{"compound": "CrMnP2", "space_group": "Pmn2_1, orthorhombic", "method": "r2SCAN meta-GGA", "Cr magnetic moment [μB]": -2.06, "Mn magnetic moment [μB]": 3.20}